Simulation summary

Task: estimate the rev-vdW-DF2 result for adsorbed MoF6 on the distorted bare c-TaN(100) surface (coverage 0.65 per nm², intact) (remark: the thin slab distorts; the surface is metastable, as it has a lower form; at best metastable, as a reacted form is lower in r2SCAN+rVV10).
Answer: shortest bond from adsorbate F to surface Ta 2.07 Å